Formula	Space group	Functional	DOS at the Fermi level [per eV per atom]
LaPt<sub>4</sub>ZnAl<sub>2</sub>	R-3m	r²SCAN	0.35
TiMnFe	Imma	r²SCAN	0.64
Rb3Na2US6	C2/m	r2SCAN+rVV10	0.79
Y<sub>12</sub>Co<sub>5</sub>In	Immm	r²SCAN	0.68
Sc<sub>6</sub>AuAl<sub>3</sub>	P2<sub>1</sub>/m	r²SCAN	0.65
La<sub>2</sub>Pt<sub>4</sub>AgSn<sub>3</sub>	P-4m2	r²SCAN	0.51
Mg2Bi	I4/mmm	r²SCAN	0.21
ScIn<sub>2</sub>Se<sub>4</sub>	R-3m	r2SCAN+rVV10	0.53
V3W2Cr4	P-3m1	r²SCAN	0.49
La2Pd2Pt	Immm	r²SCAN	0.52
Cu<sub>3</sub>MgNi<sub>4</sub>O<sub>12</sub>	Im-3	r2SCAN+U	0.18
La3CoBi	Pm-3m	r2SCAN+rVV10	0.64